First-principles data

Ca2CrO4 [I4/mmm], +1.5% shear, axes [110] and [001]
functional: LDA
density of states within about 0.2 eV of the Fermi energy: 0.331 states/eV per atom
degree of spin polarisation around EF: 85.04 %
largest local spin magnetic moment μ_spin: 1.584 μ_B

Ti2Pt6B [Fm-3m]
functional: TPSS
density of states within about 0.2 eV of the Fermi energy: 1.287 states/eV per atom
degree of spin polarisation around EF: 62.10 %
largest local spin magnetic moment μ_spin: 0.852 μ_B

CrNb2CN2 [I4/mmm]
functional: HSE06
magnetic moment: 0.31 Bohr magnetons per atom

C12H12S4 [P21/c], at 8 GPa
functional: r²SCAN+D3(BJ)
longest H bond length in the first coordination shell: 1.091 Å
(V − V0)/V0: -21.13 %

Cu3Sn [I4/mmm]
functional: PBEsol+SOC
formation energy from the elements: 0.02 eV atom⁻¹
measured: Cu3Sn (orthorhombic Cu3Ti type, Pmmn): formation enthalpy = -32.8 kJ/mol

PdSn4 [Ccce]
functional: OFR2
remark: doubtful
density of states within about 0.2 eV of the Fermi energy: 0.411 states/eV per atom

Zr6CuSn [Pm-3], uniaxially strained by +2% along [111]
functional: r²SCAN
density of states within about 0.2 eV of the Fermi energy: 0.694 states/eV per atom
E_strain: 3.095 meV atom⁻¹
uniaxial tensile stress (negative in compression): 2.359 GPa

Cs2PtF5 [P4/mmm]
functional: r²SCAN
refractive index at 193 nm: 1.738
optical extinction coefficient at a wavelength of 193 nm: 0.148